DFT results

Within HISS, a Ge dangling bond (backed by two Si and one Ge) with added OH near the interface of SiO2 on relaxed Si0.25Ge0.75(001) (at a depth of 0.9 Å in the Si0.25Ge0.75 from interface 1) (remark: one site in one model; the site was built around H, so may be tight; a lower structure may be missing; not checked against measurements) is found to have a dissociation energy into the defect plus a free OH radical (positive if bound), charge 0 conserved of 3.93 eV, a binding energy relative to the gas-phase OH radical (positive when bound), Fermi energy at the VBM of Si0.25Ge0.75 of 3.93 eV, a ΔEb (positive if bound) vs. free •OH, EF = (E_VBM + E_CBM)/2 of Si0.25Ge0.75 of 3.87 eV and a binding energy (bound if positive) w.r.t. the free OH radical, n-type limit with EF at the CBM of Si0.25Ge0.75 of 3.32 eV.